Simulation summary

At the r2SCAN meta-GGA level, CsCuH2 (cesium copper hydride) [R-3m] shows an electrons per atom (filled shells, Cs 5p) of 6.0, a band centre from the valence band top (filled shells, Cs 5p) of -10.16 eV, an electrons per atom (filled shells, Cu 3d) of 9.8, a band centre from the valence band top (filled shells, Cu 3d) of -2.02 eV, an electrons per atom (filled shells, H 1s) of 1.5 and a band centre from the valence band top (filled shells, H 1s) of -4.04 eV.

According to r2SCAN meta-GGA, intermetallic YPd6Cu5 [Cmmm] has a states at the Fermi level of 0.24 per eV per atom.

At the r2SCAN meta-GGA level, intermetallic Hf15Zr [P-6m2] shows a mean Bader basin volume (Hf) of 22.6 Å³ and a mean Bader basin volume (Zr) of 19.6 Å³.

At the HSE06 hybrid DFT level, TbErSe2Br2 [Pmm2] (remark: 4f levels left out) shows a theoretical band gap of 3.15 eV.

According to r2SCAN meta-GGA, intermetallic Sc2MgZn5 [Amm2] has a shear modulus of 40.2 GPa, a Young's modulus of 103 GPa, a Poisson ratio of 0.28, a density of 5.40 g/cm³, a hydrostatic bulk modulus of 78.3 GPa and a universal anisotropy index of 0.72.

At the r2SCAN meta-GGA level, MgMnCr4Se8 (magnesium manganese chromium selenide) [F-43m] shows a mean electron effective mass of 0.66 electron masses.

According to r2SCAN meta-GGA, intermetallic CaRuRh2Ga4 [R-3m] has a bulk modulus of 103 GPa.

According to r2SCAN meta-GGA, NdCuMgSe3 (neodymium copper magnesium selenide) [P21/m] has a volume of 22.4 Å³ per atom.

At the r2SCAN meta-GGA level, intermetallic ZrTi4Rh [C2/m] shows a plasma frequency of 3.10 eV, a rms Fermi velocity of 2.75 ×10⁵ m/s, a resistivity times mean free path of 15.4 ×10⁻¹⁶ Ω m², a lowest plasma frequency of 2.27 eV, a highest plasma frequency of 3.68 eV and a resistivity times mean free path along best axis of 11.7 ×10⁻¹⁶ Ω m².

According to r²SCAN+U, CaCo2O4 [I41/a] has an energy above hull of 103 meV/atom and a density of 4.76 g/cm³.

According to r2SCAN meta-GGA, intermetallic Zr2FeCo6 [C2/m] has an electrons per atom (filled shells, Zr 4d) of 3.3, a band centre from the Fermi level (filled shells, Zr 4d) of -2.63 eV, an electrons per atom (filled shells, Fe 3d) of 6.7, a band centre from the Fermi level (filled shells, Fe 3d) of -3.03 eV, an electrons per atom (filled shells, Co 3d) of 7.8 and a band centre from the Fermi level (filled shells, Co 3d) of -2.65 eV.

At the r2SCAN meta-GGA level, intermetallic Zr6In5Sn [Immm] shows a permittivity at 633 nm (ε1) of 2.1 and a permittivity at 633 nm (ε2) of 17.

According to r2SCAN meta-GGA, Sc2TiSnN [P4/mmm] has a wavelength (dip in reflectance) of 480 nm and a reflectance (dip in reflectance) of 36 %.

At the r2SCAN meta-GGA level, intermetallic Au8Zn3Al2 [Cmmm] shows a unscreened plasma energy of free electrons of 6.79 eV, a least unscreened plasma energy over polarisations of 6.21 eV, a plasmonic quality −ε1/ε2 at 633 nm of 1.3, a sunlight absorbed by an opaque piece of 22 %, a daylight through a 10 nm film of 26 % and a width of hyperbolic range of 0.00 eV.

According to r²SCAN+rVV10, SrSb2F12 [P-1] has a hole density of states mass of 19 m_e, an effective density of valence states at 300 K of 2.1e+21 per cm³ and a distance to the next valence band of 0.00 eV.

According to r2SCAN meta-GGA, CuMg30NbO32 [P4/mmm] has an energy above hull of 87 meV/atom, a cohesive energy of 5.22 eV/atom and a density of 3.84 g/cm³.